Simulation summary

the gas-phase ion-pair formation e⁻ + W(CO)4 → W(CO)3⁻ + CO⁺ + e⁻; PBE0-D3(BJ)//ωB97X-D3(BJ) (remark: not checked against measurements); thermochemical threshold at 0 K 14.18 eV
gas-phase dissociative ionization e⁻ + Si(NMe2)2(NEtMe) → Si(NMe2)(NEtMe) + NMe2⁺ + 2 e⁻; ωB97M-V//ωB97X-D3(BJ) (remark: not checked against measurements; a ground state's spin is unsure; the ion is taken intact, though it has a lower isomer); thermochemical threshold at 0 K 10.69 eV
gas-phase dissociative electron attachment e⁻ + SiMe(OH)2 → SiMe(OH) + OH⁻; PBE0-D3(BJ)//ωB97X-D3(BJ) (remark: not checked against measurements); thermochemical threshold at 0 K 2.38 eV
gas-phase dissociative ionization e⁻ + ZnHMe → ZnH⁺ + CH3 + 2 e⁻; r2SCAN-D4//ωB97X-D3(BJ) (remark: not checked against measurements); thermochemical threshold at 0 K 11.02 eV
appearance of O⁺ from gaseous WOI under electron impact (co-products: WI + 2 e⁻); r2SCAN-D4//ωB97X-D3(BJ) (remark: not checked against measurements); thermochemical threshold at 0 K 21.28 eV
gas-phase dissociative ionization e⁻ + GaMe2(iPr) → GaMe(iPr) + CH3⁺ + 2 e⁻; B2GP-PLYP-D3(BJ)//ωB97X-D3(BJ) (remark: not checked against measurements); thermochemical threshold at 0 K 12.92 eV
the gas-phase dissociative ionization e⁻ + CHClI → CHCl⁺ + I + 2 e⁻; CCSD(T)//ωB97X-D3(BJ) (remark: not checked against measurements); thermochemical threshold at 0 K 11.44 eV
reaction MoHCl4(g) + e⁻ → MoHCl3⁺(g) + Cl(g) + 2e⁻; PBE0-D3(BJ)//ωB97X-D3(BJ) (remark: not checked against measurements); thermochemical threshold at 0 K 11.25 eV
gas-phase dissociative electron attachment e⁻ + AlCl2(OiPr) → AlCl(OiPr) + Cl⁻; PBE0-D3(BJ)//ωB97X-D3(BJ) (remark: not checked against measurements); thermochemical threshold at 0 K 1.38 eV
gas-phase ion-pair formation e⁻ + Rh(EtCp)(cod) → Rh(EtCp)⁻ + cod⁺ + e⁻, cod: 1,5-cyclooctadiene; PBE0-D3(BJ)//ωB97X-D3(BJ) (remark: not checked against measurements; the double hybrid and the other functionals disagree); thermochemical threshold at 0 K 11.40 eV
gas-phase dissociative electron attachment e⁻ + GeMe3(NSi2H6) → GeMe2(NSi2H6) + CH3⁻; PBE0-D3(BJ)//ωB97X-D3(BJ) (remark: not checked against measurements); thermochemical threshold at 0 K 3.40 eV
gas-phase ion-pair formation e⁻ + Co(acac) → Co⁺ + acac⁻ + e⁻, acac: acetylacetonato; ωB97M-V//ωB97X-D3(BJ) (remark: not checked against measurements); thermochemical threshold at 0 K 8.43 eV